formula; system; method; remark; result
O-vacancy defect near the interface of an amorphous HfO2 film on amorphous SiO2; 0.3 Å into the amorphous HfO2 from interface 1, total charge 0, reaction: the O vacancy + H2 → 2 H on its cations; DFT-r2SCAN; "one path at one site in one model; the H2 is bound to the site; the reactants have a lower arrangement; not checked against measurements"; "ETS − EIS 0.18 eV; ΔE = E_final − E_initial -1.18 eV"
a-Al2O3 on a-InGa3Zn2O8; "O atom (bonded to 3 Al at 1.78 to 1.95 Å and 1 Zn at 2.01 Å; 1.1 Å into the amorphous Al2O3 from the interface) in a stack"; DFT-HSE06; one small model of the interface; ground-state O partial charge from intrinsic atomic orbitals -0.97 e